Calculated properties

When a Zn atom (bonded to 4 O; to 5 O without the defect; 3.49 Å from the defect) at interstitial H (charge -1; as a hydroxyl; nearest metals Ga at 2.4 Å, In at 2.6 Å, In at 2.6 Å, Zn at 3.0 Å and Ga at 3.2 Å) in amorphous InGaZnO4 (cooled at 270 K/ps) is calculated with r2SCAN (remark: not checked against measurements; a learned potential made the glass; it may ionize in a larger cell; metals trap two of the electrons, and in HSE06 such forms are almost never as stable as charge +1; includes a lasting rearrangement of the glass; without the cell's charged background, about 0.2 eV higher per unit of positive charge; with the core hole its sign may differ), the initial-state Zn 1s binding energy relative to the average for zinc in the defect-free film is 0.35 eV and the defect-induced initial-state shift in the Zn 1s binding energy of the same atom is 0.23 eV.

When a Zn atom (bonded to 4 O; 2.51 Å from the defect) at interstitial H (charge -1; as a hydroxyl; nearest metals Zn at 2.4 Å, Zn at 2.5 Å, Zn at 2.6 Å, In at 2.8 Å and Zn at 3.1 Å) in amorphous In-Ga-Zn oxide (In:Ga:Zn = 1:1:2) is calculated with r2SCAN (remark: not checked against measurements; a learned potential made the glass; it may ionize in a larger cell; metals trap two of the electrons, and in HSE06 such forms are almost never as stable as charge +1; without the cell's charged background, about 0.2 eV higher per unit of positive charge; with the core hole its sign may differ), the initial-state Zn 1s binding energy relative to the average for zinc in the defect-free film is -0.27 eV and the defect-induced initial-state shift in the Zn 1s binding energy of the same atom is -0.13 eV.

When a Zn atom (bonded to 4 O and 1 H; to 4 O without the defect; 1.83 Å from the defect) at interstitial H (charge -1; as H on metal; nearest metals Zn at 1.7 Å, Zn at 1.8 Å, Zn at 2.5 Å, Zn at 2.6 Å and Zn at 3.0 Å) in a-In-Zn-O (cation ratio In:Zn = 1:3) is calculated with r2SCAN (remark: not checked against measurements; a learned potential made the glass; usually not the lowest form at this charge; includes a lasting rearrangement of the glass; without the cell's charged background, about 0.2 eV higher per unit of positive charge; with the core hole its sign may differ), the initial-state Zn 1s binding energy relative to the average for zinc in the defect-free film is -0.13 eV and the defect-induced initial-state shift in the Zn 1s binding energy of the same atom is 0.12 eV.

When a Zn atom (bonded to 4 O; 2.82 Å from the defect) at an O vacancy holding two H (charge +2; as one H on metal and a hydroxyl; the missing O was bonded to 3 In; nearest metals In at 2.1 Å, In at 2.5 Å, Zn at 2.8 Å, In at 2.9 Å and Zn at 3.4 Å) in amorphous indium gallium zinc oxide with an atomic ratio of In:Ga:Zn = 4:2:3 is calculated with r2SCAN (remark: not checked against measurements; a learned potential made the glass; without the cell's charged background, about 0.2 eV higher per unit of positive charge; with the core hole its sign may differ), the initial-state Zn 1s binding energy relative to the average for zinc in the defect-free film is -0.04 eV and the defect-induced initial-state shift in the Zn 1s binding energy of the same atom is 0.07 eV.